{"compound": "triclinic Cd2(PO4)(OH)", "space_group": "P-1, triclinic", "method": "r2SCAN", "ΔH_f [eV atom⁻¹]": -1.8}
{"compound": "Y5CoAg4", "space_group": "P4/mmm", "method": "r2SCAN", "ΔH_f [eV atom⁻¹]": -0.3}